Computed values

r²SCAN+rVV10 on rev-vdW-DF2 geometries gives an ordered monolayer of the phosphonic acid C11H25O3P (R-PO(OH)2 → RPO3H* + H*, R = undecyl, H* on a surface anion) on bare AlN(10-10) (4.32 molecules per nm², 2 per cell) (remark: this kind of calculation missed its lab check; such changes were mostly too negative; protons moved, so the layer isn't quite the equation's product; the molecules pull a cation off the surface, and may etch it) a change in work function after coating, taken as the vacuum-level step with band bending neglected of -0.62 eV.
BEEF-vdW on rev-vdW-DF2 geometries gives an ordered monolayer of the phosphonic acid C18H39O3P (R-PO(OH)2 → RPO3* + H2, R = octadecyl) on bare Co(0001) (4.76 molecules per nm², 1 per cell) (remark: this kind of calculation missed its lab check; such changes were mostly too negative) a work function difference (coated minus uncoated) of -1.59 eV.
BEEF-vdW on rev-vdW-DF2 geometries predicts that an ordered monolayer of the amine C4H11N (R-NH2 → RNH2*, R = butyl) on pristine (111) facet of Au (3.92 molecules per nm², 2 per cell) (remark: this kind of calculation missed its lab check; such changes were mostly too negative; without the herringbone reconstruction; not every molecule is bonded to the surface) has a work function difference (coated minus uncoated) of -1.75 eV.
BEEF-vdW on rev-vdW-DF2 geometries gives an ordered monolayer of the phosphonic acid C12H24F3O3P (R-PO(OH)2 → RPO3H* + ½ H2, R = 12,12,12-trifluorododecyl) on bare Pt(111) (3.75 molecules per nm², 1 per cell) (remark: this kind of calculation missed its lab check; such changes were mostly too negative) a work function difference (coated minus uncoated) of -0.66 eV.
r²SCAN+rVV10 on rev-vdW-DF2 geometries gives an ordered monolayer of the phosphonic acid C8H19O3P (R-PO(OH)2 → RPO3* + H2, R = octyl) on pristine (111) facet of Al (4.15 molecules per nm², 2 per cell) (remark: this kind of calculation missed its lab check; such changes were mostly too negative; a thicker slab binds a little more weakly) a work function difference (coated minus uncoated) of -1.20 eV.
rev-vdW-DF2 predicts that an ordered monolayer of the phosphonic acid C4H11O3P (R-PO(OH)2 → RPO3H* + ½ H2, R = butyl) on bare TiC(100) surface (3.57 molecules per nm², 1 per cell) (remark: this kind of calculation missed its lab check; such changes were mostly too negative) has a work function difference (coated minus uncoated) of -0.18 eV.
r²SCAN+rVV10 on rev-vdW-DF2 geometries predicts that an ordered monolayer of C6H6O (R-OH → RO* + ½ H2, R = phenyl) on pristine (111) facet of Rh (4.6 molecules per nm², 2 per cell) (remark: this kind of calculation missed its lab check; such changes were mostly too negative) has a work function difference (coated minus uncoated) of -1.33 eV.
rev-vdW-DF2 predicts that an ordered monolayer of the carboxylic acid C7H5F9O2 (R-COOH → RCOO* + ½ H2, R = 1H,1H,2H,2H-perfluorohexyl) on bare Ni(111) (3.21 molecules per nm², 1 per cell) (remark: this kind of calculation missed its lab check; such changes were mostly too negative) has a work function difference (coated minus uncoated) of 0.56 eV.
rev-vdW-DF2 predicts that an ordered monolayer of the phosphonic acid C4H11O3P (R-PO(OH)2 → RPO3H* + H*, R = butyl, H* on a surface anion) on uncoated rutile-phase TiO2(110) (5.23 molecules per nm², 2 per cell) (remark: this kind of calculation missed its lab check; sensitive to the slab's thickness; such changes were mostly too negative; not every molecule is bonded to the surface; protons moved, so the layer isn't quite the equation's product) has a change in work function after coating, taken as the vacuum-level step with band bending neglected of -1.66 eV.
optB88-vdW on rev-vdW-DF2 geometries predicts that an ordered monolayer of the sulfonic acid C6H6O3S (R-SO3H → RSO3* + H*, R = phenyl, H* on a surface anion) on uncoated rutile-phase GeO2(110) (3.74 molecules per nm², 2 per cell) (remark: this kind of calculation missed its lab check; sensitive to the slab's thickness; such changes were mostly too negative) has a change in work function after coating, taken as the vacuum-level step with band bending neglected of -2.44 eV.
BEEF-vdW on rev-vdW-DF2 geometries predicts that an ordered monolayer of the thiol C8H18S (R-SH → RS* + ½ H2, R = octyl) on bare RuAl(110) (5.32 molecules per nm², 2 per cell) (remark: this kind of calculation missed its lab check; r2SCAN+rVV10's magnetism here may be an artefact; such changes were mostly too negative) has a work function difference (coated minus uncoated) of -1.28 eV.
BEEF-vdW on rev-vdW-DF2 geometries gives an ordered monolayer of the amine C4H11N (R-NH2 → RNH2*, R = butyl) on adsorbate-free β-phase Ga2O3(010) (4.37 molecules per nm², 3 per cell) (remark: this kind of calculation missed its lab check; such changes were mostly too negative; includes a rearrangement of the surface) a change in work function after coating, taken as the vacuum-level step with band bending neglected of -2.44 eV.
optB88-vdW on rev-vdW-DF2 geometries predicts that an ordered monolayer of the amine C10H6F17N (R-NH2 → RNH2*, R = 1H,1H,2H,2H-perfluorodecyl) on clean Ta-terminated θ-TaN(0001) (3.84 molecules per nm², 2 per cell) (remark: this kind of calculation missed its lab check; such changes were mostly too negative; noisy by about 0.05 eV) has a work function difference (coated minus uncoated) of -1.02 eV.
rev-vdW-DF2 gives an ordered monolayer of the alcohol C10H5F17O (R-OH → RO* + ½ H2, R = 1H,1H,2H,2H-perfluorodecyl) on pristine (110) facet of W (2.83 molecules per nm², 1 per cell) (remark: this kind of calculation missed its lab check; such changes were mostly too negative) a work function difference (coated minus uncoated) of -0.77 eV.
BEEF-vdW on rev-vdW-DF2 geometries predicts that an ordered monolayer of the thiol C11H25NS (R-SH → RS* + H*, R = 11-aminoundecyl, H* on a surface anion) on bare GaN(10-10) surface (4.06 molecules per nm², 2 per cell) (remark: this kind of calculation missed its lab check; such changes were mostly too negative) has a change in work function after coating, taken as the vacuum-level step with band bending neglected of -0.89 eV.
optB88-vdW on rev-vdW-DF2 geometries predicts that an ordered monolayer of the alcohol C10H5F17O (R-OH → RO* + ½ H2, R = 1H,1H,2H,2H-perfluorodecyl) on pristine (110) facet of Ta (3.72 molecules per nm², 2 per cell) (remark: this kind of calculation missed its lab check; such changes were mostly too negative; noisy by about 0.05 eV) has a work function difference (coated minus uncoated) of -0.09 eV.